{"compound": "Re7B3", "space_group": "P6_3mc, hexagonal", "system": "r²SCAN geometry", "method": "LAK + Boltzmann transport with a constant mean free path", "remark": "not checked against measurements", "transverse orbital magnetoresistance Δρ/ρ (averaged over three axes, with field times mean free path at 100 T nm) [%]": 1.9, "transverse orbital magnetoresistance Δρ/ρ (averaged over three axes, with field times mean free path at 1000 T nm) [%]": 47, "longitudinal orbital magnetoresistance Δρ/ρ (averaged over three axes, with field times mean free path at 100 T nm) [%]": 0.67, "longitudinal orbital magnetoresistance Δρ/ρ (averaged over three axes, with field times mean free path at 1000 T nm) [%]": 13}
{"compound": "NbRuB", "space_group": "Pmma, orthorhombic", "system": "r2SCAN-relaxed structure, b < c < a", "method": "PBEsol + Boltzmann transport with a constant mean free path", "remark": "not checked against measurements", "transverse orbital magnetoresistance Δρ/ρ (averaged over three axes, with field times mean free path at 100 T nm) [%]": 1.8, "transverse orbital magnetoresistance Δρ/ρ (averaged over three axes, with field times mean free path at 1000 T nm) [%]": 56, "longitudinal orbital magnetoresistance Δρ/ρ (averaged over three axes, with field times mean free path at 100 T nm) [%]": 0.70, "longitudinal orbital magnetoresistance Δρ/ρ (averaged over three axes, with field times mean free path at 1000 T nm) [%]": 12}
{"compound": "KGa", "space_group": "Pnma, orthorhombic", "system": "r2SCAN-relaxed structure, b < c < a", "method": "PBEsol + Boltzmann transport with a constant mean free path", "remark": "not checked against measurements", "transverse orbital magnetoresistance Δρ/ρ (averaged over three axes, with field times mean free path at 100 T nm) [%]": 6.1, "transverse orbital magnetoresistance Δρ/ρ (averaged over three axes, with field times mean free path at 1000 T nm) [%]": 120, "longitudinal orbital magnetoresistance Δρ/ρ (averaged over three axes, with field times mean free path at 100 T nm) [%]": 2.8, "longitudinal orbital magnetoresistance Δρ/ρ (averaged over three axes, with field times mean free path at 1000 T nm) [%]": 27}
{"compound": "BaAl2Si2", "space_group": "Cmcm", "system": "r2SCAN structure, axes a < c < b", "method": "r2SCAN + Boltzmann transport with a constant mean free path", "remark": "not checked against measurements", "transverse orbital magnetoresistance Δρ/ρ (averaged over three axes, with field times mean free path at 100 T nm) [%]": 3.3, "transverse orbital magnetoresistance Δρ/ρ (averaged over three axes, with field times mean free path at 1000 T nm) [%]": 88, "longitudinal orbital magnetoresistance Δρ/ρ (averaged over three axes, with field times mean free path at 100 T nm) [%]": 1.3, "longitudinal orbital magnetoresistance Δρ/ρ (averaged over three axes, with field times mean free path at 1000 T nm) [%]": 13}
{"compound": "Mg2Ga", "space_group": "P-62c, hexagonal", "system": "r²SCAN geometry", "method": "PBEsol + Boltzmann transport with a constant mean free path", "remark": "not checked against measurements", "transverse orbital magnetoresistance Δρ/ρ (averaged over three axes, with field times mean free path at 100 T nm) [%]": 6.1, "transverse orbital magnetoresistance Δρ/ρ (averaged over three axes, with field times mean free path at 1000 T nm) [%]": 120, "longitudinal orbital magnetoresistance Δρ/ρ (averaged over three axes, with field times mean free path at 100 T nm) [%]": 2.5, "longitudinal orbital magnetoresistance Δρ/ρ (averaged over three axes, with field times mean free path at 1000 T nm) [%]": 31}
{"compound": "ScRu3C", "space_group": "Pm-3m, cubic", "system": "r²SCAN geometry", "method": "r2SCAN + spin-orbit coupling + Boltzmann transport with a constant mean free path", "remark": "not checked against measurements", "transverse orbital magnetoresistance Δρ/ρ (averaged over three axes, with field times mean free path at 100 T nm) [%]": 0.55, "transverse orbital magnetoresistance Δρ/ρ (averaged over three axes, with field times mean free path at 1000 T nm) [%]": 27, "longitudinal orbital magnetoresistance Δρ/ρ (averaged over three axes, with field times mean free path at 100 T nm) [%]": 0.053, "longitudinal orbital magnetoresistance Δρ/ρ (averaged over three axes, with field times mean free path at 1000 T nm) [%]": 0.94}
{"compound": "Ti2CS MAX phase", "system": "r²SCAN geometry", "method": "r2SCAN + Boltzmann transport with a constant mean free path", "remark": "not checked against measurements", "transverse orbital magnetoresistance Δρ/ρ (averaged over three axes, with field times mean free path at 100 T nm) [%]": 4.7, "transverse orbital magnetoresistance Δρ/ρ (averaged over three axes, with field times mean free path at 1000 T nm) [%]": 110, "longitudinal orbital magnetoresistance Δρ/ρ (averaged over three axes, with field times mean free path at 100 T nm) [%]": 2.5, "longitudinal orbital magnetoresistance Δρ/ρ (averaged over three axes, with field times mean free path at 1000 T nm) [%]": 34}
{"compound": "TiRuSi", "space_group": "Ima2, orthorhombic", "system": "r²SCAN meta-GGA geometry, axes labelled b, a, c from longest to shortest", "method": "LAK + Boltzmann transport with a constant mean free path", "remark": "not checked against measurements", "transverse orbital magnetoresistance Δρ/ρ (averaged over three axes, with field times mean free path at 100 T nm) [%]": 1.7, "transverse orbital magnetoresistance Δρ/ρ (averaged over three axes, with field times mean free path at 1000 T nm) [%]": 42, "longitudinal orbital magnetoresistance Δρ/ρ (averaged over three axes, with field times mean free path at 100 T nm) [%]": 0.61, "longitudinal orbital magnetoresistance Δρ/ρ (averaged over three axes, with field times mean free path at 1000 T nm) [%]": 13}